Simulation summary

With r2SCAN, we obtain for a barium substitutional on aluminum in InAlP2 (indium aluminum phosphide) (P-4m2, no. 115) a unpaired electrons (charge +2) of 1, a unpaired electrons (charge 0) of 1, a unpaired electrons (charge -1) of 0.0 and a local moment on the Ba atom (charge +2, in its PAW sphere) of 0.02 μB.